Calculations on tetragonal AlHf4N4 (aluminum hafnium nitride) (I4/m) (constrained to the ScHf4N4 lattice) with PBEsol yield a lowest optical phonon at the zone centre (negative if imaginary) of 96.09 cm⁻¹.
With r²SCAN, we obtain for orthorhombic Ag2ZnSiS2Se2 (Fmm2) (constrained to the Ag2CdSiS2Se2 lattice) a lowest optical phonon at the zone centre (negative if imaginary) of 44.22 cm⁻¹.